First-principles data

Formula  Space group  Functional  Result
Sr2ScO3I  P4/nmm  r2SCAN+rVV10  conduction-band density-of-states effective mass 0.70 m₀; conduction band effective density of states N_c at 300 K 1.5e+19 cm^-3; energy of the next conduction band above the lowest one 0.11 eV; m_h* 1.1 m₀; m*_DOS,h 5.2 m₀; effective density of states in the valence band at 300 K 3e+20 cm^-3
K2NaP  P63/mmc  r2SCAN+rVV10  conduction-band density-of-states effective mass 0.19 m₀; conduction band effective density of states N_c at 300 K 2e+18 cm^-3; energy of the next conduction band above the lowest one 2.15 eV; m_h* 2.8 m₀; m*_DOS,h 4.5 m₀; effective density of states in the valence band at 300 K 2.4e+20 cm^-3
tetragonal NaCuIn2S4  I-4  DFT (r2SCAN)  conduction-band density-of-states effective mass 0.18 m₀; conduction band effective density of states N_c at 300 K 1.9e+18 cm^-3; energy of the next conduction band above the lowest one 1.75 eV; m_h* 1.8 m₀; m*_DOS,h 1.8 m₀; effective density of states in the valence band at 300 K 6.2e+19 cm^-3
triclinic C40H24F4N2O8Rh2  P-1  r2SCAN+rVV10  conduction-band density-of-states effective mass 6.2 m₀; conduction band effective density of states N_c at 300 K 3.9e+20 cm^-3; energy of the next conduction band above the lowest one 1.12 eV; m_h* 1.9 m₀; m*_DOS,h 6.0 m₀; effective density of states in the valence band at 300 K 3.7e+20 cm^-3
monoclinic NpPuO5  C2/c  DFT (r2SCAN)  conduction-band density-of-states effective mass 6.6 m₀; conduction band effective density of states N_c at 300 K 4.2e+20 cm^-3; spacing of the two lowest conduction bands in the spin channel of the CBM 0.06 eV; opposite-spin CB edge relative to the overall CB minimum 0.98 eV; m_h* 4.1 m₀; m*_DOS,h 2.5 m₀
monoclinic C12H7CuN6O2  P2_1  r2SCAN+rVV10  conduction-band density-of-states effective mass 11 m₀; conduction band effective density of states N_c at 300 K 9e+20 cm^-3; energy of the next conduction band above the lowest one 0.00 eV; m_h* 19 m₀; m*_DOS,h 13 m₀; effective density of states in the valence band at 300 K 1.1e+21 cm^-3
tetragonal CuMg30ZnO32  P4/mmm  DFT (r2SCAN)  conduction-band density-of-states effective mass 11 m₀; conduction band effective density of states N_c at 300 K 9e+20 cm^-3; spacing of the two lowest conduction bands in the spin channel of the CBM 3.04 eV; opposite-spin CB edge relative to the overall CB minimum 3.05 eV; m_h* 45 m₀; m*_DOS,h 7.7 m₀
rhombohedral InGeSe  R-3m  r2SCAN+rVV10  conduction-band density-of-states effective mass 0.063 m₀; conduction band effective density of states N_c at 300 K 4e+17 cm^-3; energy of the next conduction band above the lowest one 0.87 eV; m_h* 0.20 m₀; m*_DOS,h 0.48 m₀; effective density of states in the valence band at 300 K 8.3e+18 cm^-3
triclinic VOF2  P1  r2SCAN+U  conduction-band density-of-states effective mass 5.4 m₀; conduction band effective density of states N_c at 300 K 3.2e+20 cm^-3; spacing of the two lowest conduction bands in the spin channel of the CBM 0.03 eV; opposite-spin CB edge relative to the overall CB minimum 0.35 eV; m_h* 9.8 m₀; m*_DOS,h 8.2 m₀
monoclinic Cs3Nd2TbTe6  C2/m  r2SCAN+rVV10  conduction-band density-of-states effective mass 1.2 m₀; conduction band effective density of states N_c at 300 K 3.4e+19 cm^-3; energy of the next conduction band above the lowest one 0.27 eV; m_h* 0.55 m₀; m*_DOS,h 1.1 m₀; effective density of states in the valence band at 300 K 2.8e+19 cm^-3
monoclinic SrIrVO6  C2  DFT (r2SCAN)  conduction-band density-of-states effective mass 17 m₀; conduction band effective density of states N_c at 300 K 1.8e+21 cm^-3; spacing of the two lowest conduction bands in the spin channel of the CBM 0.01 eV; m_h* 15 m₀; m*_DOS,h 14 m₀; effective density of states in the valence band at 300 K 1.3e+21 cm^-3
monoclinic RbCrP2Se4S3  C2  r2SCAN+rVV10  conduction-band density-of-states effective mass 6.1 m₀; conduction band effective density of states N_c at 300 K 3.8e+20 cm^-3; spacing of the two lowest conduction bands in the spin channel of the CBM 0.03 eV; m_h* 5.9 m₀; m*_DOS,h 6.1 m₀; effective density of states in the valence band at 300 K 3.8e+20 cm^-3
monoclinic PdAs2F8  C2/m  r2SCAN+rVV10  conduction-band density-of-states effective mass 4.2 m₀; conduction band effective density of states N_c at 300 K 2.2e+20 cm^-3; energy of the next conduction band above the lowest one 3.96 eV; m_h* 11 m₀; m*_DOS,h 9.2 m₀; effective density of states in the valence band at 300 K 7e+20 cm^-3
orthorhombic Tl2PdBr3F  Amm2  r2SCAN+rVV10  conduction-band density-of-states effective mass 1.1 m₀; conduction band effective density of states N_c at 300 K 3e+19 cm^-3; energy of the next conduction band above the lowest one 2.28 eV; m_h* 0.57 m₀; m*_DOS,h 0.54 m₀; effective density of states in the valence band at 300 K 9.9e+18 cm^-3
Nd3AgSiSe7  P63  r2SCAN+rVV10  conduction-band density-of-states effective mass 1.3 m₀; conduction band effective density of states N_c at 300 K 3.7e+19 cm^-3; energy of the next conduction band above the lowest one 0.49 eV; m_h* 1.0 m₀; m*_DOS,h 1.8 m₀; effective density of states in the valence band at 300 K 6e+19 cm^-3
monoclinic Li3PrPm2Te6  C2/m  r2SCAN+rVV10  conduction-band density-of-states effective mass 1.0 m₀; conduction band effective density of states N_c at 300 K 2.5e+19 cm^-3; energy of the next conduction band above the lowest one 0.39 eV; m_h* 0.51 m₀; m*_DOS,h 0.92 m₀; effective density of states in the valence band at 300 K 2.2e+19 cm^-3